Formula & Symmetry & Case & Functional & Remark & Result \\
\hline
WTa2VC3 & R3m & - & PBEsol+DMFT & - & largest long-lived d-shell local moment in the paramagnetic state 0.140 μB; instantaneous d-shell moment (maximum over sites) 1.796 μB; quasi-particle mass in units of the bare band mass 1.074 \\
Ir$_{2}$Co$_{3}$Si$_{5}$ & P4/mmm, no. 123 & - & mBEEF & - & total magnetic moment per atom 0.25 Bohr magnetons per atom \\
Sc3Ni2Cu & P-3m1 & -0.8% biaxial strain in the (0001) plane & PBEsol & - & cell volume per atom 15.5 Å^3/atom \\
Ni$_{2}$CrS$_{4}$ & P$\bar{1}$, no. 2 & - & SevenNet-0 (machine-learned potential) & not the ground state & cell volume per atom 15.0 Å^3/atom \\
cubic perovskite NbSrO$_{3}$ & - & -0.8% biaxial strain in the (111) plane & LDA & - & mean density of states in a window of roughly ±0.2 eV centred on E$_{F}$ 0.235 states/eV per atom \\
Ta$_{5}$Zr$_{3}$N$_{8}$ & Amm2, no. 38 & on the lattice of Ta5Nb3N8 & MACE-MPA-0 (machine-learned potential) & - & incompressibility 363 GPa \\
C4H12Cl2PtS2 & P21/c & at 1.5 GPa & HSE06+D3 & - & cell volume per atom 10.6 Å^3/atom \\
LiO2 & P42/mnm & - & HSE06 & - & formation energy -0.52 eV per atom \\
Al$_{2}$Cu$_{4}$Y & I4/mmm, no. 139 & - & r2SCAN & - & theoretical band gap 0.00 eV \\
LaBaP$_{2}$O$_{8}$ & P$\bar{3}$m1, no. 164 & - & PBEsol+SOC & - & theoretical band gap 0.00 eV \\
ThSF$_{2}$ & Pmmn, no. 59 & - & PBEsol & - & direction-averaged hole mass m$_{h}$ (harmonic mean) 0.573 m0; Voigt–Reuss–Hill shear modulus 48.82 GPa; Hill-averaged Young's modulus 129.8 GPa; polycrystalline Poisson's ratio ν (Hill average) 0.329; isotropic aggregate V$_{P}$ 4.916 km s⁻¹ \\
Ni$_{2}$LiAs$_{2}$ & I4/mmm, no. 139 & - & PET-OMat-S (machine-learned potential) & without LO-TO splitting & ω$_{max}$(Γ) 249 cm^-1 \\
MoTiNb$_{2}$ & P4/mmm, no. 123 & +1% uniaxial strain along [001] & HSE06 & - & mean density of states in a window of roughly ±0.2 eV centred on E$_{F}$ 0.934 states/eV per atom; average Fermi velocity 5.149 10⁵ m/s \\
MnPtPd2 & P4/mmm & on the lattice of MnPtNi2 & r2SCAN & - & total magnetic moment per atom 1.13 Bohr magnetons per atom \\
Rb2CsRuF6 & Fm-3m & - & MN15-L & - & theoretical band gap 0.00 eV \\
CrFe$_{2}$ZnO$_{6}$ & R3, no. 146 & - & MACE-MPA-0 (machine-learned potential) & - & stiffness matrix element C44 42.85 GPa; polycrystalline Poisson's ratio ν (Hill average) 0.334; isotropic aggregate V$_{P}$ 6.348 km s⁻¹; transverse wave speed c$_{T}$ in a polycrystalline solid 3.171 km s⁻¹; Debye temperature derived from elastic moduli 483.6 K \\
BiPtMgLi & F$\bar{4}$3m, no. 216 & - & BLYP & - & cell volume per atom 20.0 Å^3/atom \\
WNb$_{2}$Si$_{3}$C$_{6}$ & P3m1, no. 156 & +2% uniaxial strain along [1-100] & HSE06 & - & mean density of states in a window of roughly ±0.4 eV centred on E$_{F}$ 0.196 states/eV per atom \\
Pb5STe4 & Imm2 & - & MACE-MPA-0 (machine-learned potential) & without LO-TO splitting & ω$_{max}$(Γ) 194 cm^-1 \\
Cu4ZnCdSi2S4Se4 & P1 & - & MS-B86bl & - & theoretical band gap 1.03 eV \\
K$_{4}$Au$_{2}$PBi & Amm2, no. 38 & -1% uniaxial strain along [100] & r2SCAN & doubtful & direction-averaged hole mass m$_{h}$ (harmonic mean) 1.241 m0 \\
AlGa$_{4}$P$_{5}$ & I$\bar{4}$m2, no. 119 & at 6 GPa & optB88-vdW & - & theoretical direct band gap 1.529 eV \\
Cr$_{7}$Ta & I4/mmm, no. 139 & at 6 GPa & MACE-MPA-0 (machine-learned potential) & - & stiffness matrix element C44 71.87 GPa; polycrystalline Poisson's ratio ν (Hill average) 0.319; isotropic aggregate V$_{P}$ 6.266 km s⁻¹; transverse wave speed c$_{T}$ in a polycrystalline solid 3.232 km s⁻¹; Debye temperature derived from elastic moduli 465.6 K \\
Ag$_{2}$CaS$_{2}$ & P$\bar{3}$m1, no. 164 & at 5 GPa & HSE06 & - & theoretical band gap 1.99 eV \\
BeAu2F4 & I-42m & - & r2SCAN & - & optical reflectance for 589 nm light 11.98 %; n at 589 nm 2.035; optical constant k at λ = 589 nm 0.191; n at 193 nm 1.609; optical constant k at λ = 193 nm 0.593 \\
Ga4BP5 & R3m & at 3 GPa & r2SCAN & - & cell volume per atom 18.0 Å^3/atom \\
Ti$_{4}$MgCaO$_{8}$ & Amm2, no. 38 & - & r2SCAN & - & mean density of states in a window of roughly ±0.4 eV centred on E$_{F}$ 0.423 states/eV per atom \\
PtTbAs & F$\bar{4}$3m, no. 216 & - & LDA (VWN) & - & total magnetic moment per atom 2.00 Bohr magnetons per atom \\
NaCsGeF$_{6}$ & P312, no. 149 & - & PBEsol & - & density 3.351 g/cm^3; average nearest-neighbor distance 2.003 Å; cell parameter a 5.670 Å; cell parameter along the c axis 6.097 Å; average Na-site bond length (6 nearest neighbors) 2.314 Å \\
BiNa$_{2}$Cs & Fm$\bar{3}$m, no. 225 & - & PBEsol & doubtful: the gap is so narrow that the bands may be crossed or inverted & theoretical direct band gap 0.086 eV \\
Ti$_{2}$ZrBa$_{3}$O$_{9}$ & Pmm2, no. 25 & - & HSE06 & - & theoretical direct band gap 3.986 eV \\
ZrTiO4 & P-421m & +2% uniaxial strain along [001] & TASK & - & direction-averaged hole mass m$_{h}$ (harmonic mean) 2.086 m0 \\